| Formula | Space group | System | Theory | Remark | Result |
|---|---|---|---|---|---|
| bare Si(100), with buckled dimers (p(2×2)) | - | etch step (*Si)2(*SiCl)SiCl → the surface without it + SiCl2(g) (SiCl2 leaving, with its neighbour's Cl; once the site has reacted with 1 Cl2), 1.18 nm² cell | r2SCAN+rVV10 | not checked against measurements; for the first to leave a perfect terrace; it's only for a move to another site | reaction energy (to the adsorbed products, before desorption) 2.62 eV |
| amorphous In-Zn oxide (In:Zn = 1:3) | - | Zn atom (bonded to 5 O; 3.33 Å from the defect) at interstitial H (charge -1; as a hydroxyl; nearest metals Zn at 2.3 Å, Zn at 2.4 Å, Zn at 2.5 Å, Zn at 2.7 Å and Zn at 2.9 Å) | DFT-r2SCAN | not checked against measurements; a learned potential made the glass; it may ionize in a larger cell; metals trap two of the electrons, and in HSE06 such forms are almost never as stable as charge +1; includes a lasting rearrangement of the glass; without the cell's charged background, about 0.2 eV higher per unit of positive charge; with the core hole its sign may differ | initial-state Zn 1s binding-energy shift (relative to its element's mean in the defect-free film) -0.21 eV; initial-state Zn 1s binding-energy shift (relative to the same atom without the defect) 0.24 eV |
| Br substituting for one Si atom at a depth of 4.9 Å in Ni/Si-terminated NiSi(111) | - | lattice constants ordered b < a < c | r2SCAN+rVV10 on rescaled rev-vdW-DF2 geometries | the same calculation in rev-vdW-DF2 missed its lab check on pure metals | substitution energy (Br taken from gaseous HBr minus ½ H2, Si returned to solid Si) 3.42 eV |
| amorphous In-Zn oxide (In:Zn = 1:1) | - | In atom (bonded to 6 O; 3.43 Å from the defect) at an O vacancy (charge 0; the missing O was bonded to 2 In and 2 Zn; nearest metals Zn at 1.6 Å, In at 2.0 Å, Zn at 2.1 Å, In at 2.3 Å and Zn at 3.4 Å) | HSE06 on r2SCAN geometries | such values missed their lab check, which had only other elements; a learned potential made the glass; it may ionize in a larger cell | quadrupole coupling C_Q of ¹¹⁵In 202 MHz |
| amorphous SiO<sub>2</sub> with a surface OH density of 4.1 nm⁻² | - | etch step (*O)2Si(OH)2 + HCOOH(g) → (*O)Si(OCHO)(OH)2 + *OH (HCOOH breaking the Si-O back bond; once the site has reacted with 1 H2O), reacting Si initially has O nearest neighbors at 1.61, 1.63, 1.63 and 1.63 Å and loses its bond to the one at 1.63 Å, 1.45 nm² cell | r2SCAN+rVV10 | one patch of a glass that a learned potential made; one site of one small amorphous model; the surface is metastable, as it has a lower form | change in the cell's outward dipole (with the products adsorbed, from the surface before the step) 0.29 e Å |
| otherwise H-covered Ge(110) | - | band of the Ge-H stretch of GeH bonded to three Ge (3 modes per cell) at the reacting site after the step Si2H6(g) → Si2H5* + H* (at two bonded surface atoms (bare Ge and bare Ge)), 1.4 nm² cell | rev-vdW-DF2 | not checked against measurements; the product may have lower forms | infrared intensity (per cell, field normal to the surface) 38 km/mol |
| hafnium(III) nitride | Fm-3m | neutral missing hafnium atom (v<sub>Hf</sub>), reference state for the removed atom: pure Hf | PBEsol on rescaled r2SCAN geometries | not checked against measurements | formation energy 2.17 eV |
| θ-aluminium oxide | C2/m | vacancy–fluorine complex (v<sub>O</sub>–F<sub>O</sub>), charge-state-specific ground-state geometry | DFT-HSE06 | the supercell may bias an open shell's anisotropy; not checked against measurements | lowest principal value of the elastic dipole (positive if it expands the crystal) (charge 0) -4.9 eV; middle principal value of the elastic dipole (positive if it expands the crystal) (charge 0) 3.4 eV; highest principal value of the elastic dipole (positive if it expands the crystal) (charge 0) 6.5 eV |
| gas-phase dissociation MeCH=NH⁺ → CH3CHN + H⁺ | - | parent molecule: ethanimine | ωB97M-V//ωB97X-D3(BJ) | not checked against measurements | dissociation energy at 0 K 7.86 eV |
| molybdenum replacing nickel at a Σ5 (310)[001] symmetrical tilt boundary in CsCl-structured NiAl | - | solute concentration per unit boundary area: 1.29 nm⁻² | DFT-r2SCAN | - | shortest Mo-Al distance 2.63 Å; shortest Mo-Ni distance 2.84 Å; expansion normal to the boundary, relative to the clean one 0.07 Å |
| hydrogen–bromine neutral-atom pair in isolation | - | lowest-energy electronic solution found, head-on encounter, energy as E<sub>CM</sub> | scalar-relativistic r2SCAN | not checked against measurements | distance of closest approach (at 1 eV) 0.998 Å; distance of closest approach (at 3 eV) 0.948 Å; distance of closest approach (at 10 eV) 0.836 Å; distance of closest approach (at 30 eV) 0.678 Å; distance of closest approach (at 100 eV) 0.4683 Å; distance of closest approach (at 300 eV) 0.298 Å |
| wurtzite AlN doped with 16.7% Gd on the cation sites | - | Al<sub>40</sub>Gd<sub>8</sub>N<sub>48</sub> SQS (one configuration), (0001) film strained biaxially by +2%, homogeneous +P to -P or reverse switching through the layered hexagonal structure | r2SCAN+rVV10 | - | spontaneous polarization (half the charge switched along c) 111.5 μC/cm²; mean travel of the anions relative to the cations 1.083 Å; effective charge of an anion over its travel -3.03 e |
| gaseous OsI3 | - | name: osmium triiodide | ωB97M-V without VV10//ωB97X-D3(BJ) | not checked against measurements | mean static electronic polarizability 23.2 Å³ |
| amorphous Ta<sub>2</sub>O<sub>5</sub> with 4.7 OH/nm² | - | MoCl5 adsorbed on a full inhibitor layer of acetic acid (bound by AcOH + OH* → C2H3O2* + H2O; 3.9 per nm²), less one molecule per cell,, simulation cell cross-section 1.27 nm² | r2SCAN+rVV10 | not checked against measurements; one patch of a glass that a learned potential made; the slab has a lower form | molecular adsorption energy (negative if bound) -1.72 eV |
| gaseous Y(OMe)3 | - | name: trimethoxoyttrium | r2SCAN-D4//ωB97X-D3(BJ) | not checked against measurements | vertical ionization energy 8.25 eV; adiabatic ionization energy 8.32 eV; vertical electron affinity 0.37 eV; adiabatic electron affinity 0.54 eV; anion vertical detachment energy 0.69 eV |
| NH<sub>2</sub>/NH-terminated β-Si<sub>3</sub>N<sub>4</sub>(10-10) (4.5 NH<sub>2</sub> nm⁻², 4.5 NH nm⁻²) | - | band of the wag of NH2 bonded to Si (mixed with the motion of the slab's own bonds; Si-N stretch of NH2 bonded to Si; 6 modes per cell), supercell cross-section 1.3 nm² | rev-vdW-DF2 | such values missed their lab check in r2SCAN+rVV10; less sure, as it couples to atoms that were held | harmonic wavenumber (intensity-weighted mean) 696 cm-1 |